Calculated properties

We ran r2SCAN+rVV10 on AgBiTe2 (R3m, No. 160) and found that its theoretical density is 7.51 g cm⁻³, its energy above the convex hull of competing phases is 29 meV per atom and its cohesive energy is 2.85 eV/atom. Experimentally, AgBiTe2 (room-temperature phase, hexagonal) has a density of 8.3 g/cm³ (298 K, not thermodynamically stable, X-ray).
We ran r2SCAN+rVV10 on Cs2CaMgBi2 (Pccm, No. 49) and found that its theoretical density is 5.06 g cm⁻³, its energy above the convex hull of competing phases is 6 meV per atom and its cohesive energy is 2.56 eV/atom.
When Fe9Ir7 (Pm-3m, No. 221) is calculated with GGA-PBE, the theoretical density is 14.48 g cm⁻³, the energy above the convex hull of competing phases is 70 meV per atom, the cohesive energy is 5.99 eV/atom and the N(EF) is 0.47 per eV per atom.
We ran r²SCAN on LaYTi2O6 (P21/m, No. 11) and found that its theoretical density is 5.79 g cm⁻³, its energy above the convex hull of competing phases is 30 meV per atom and its cohesive energy is 6.95 eV/atom.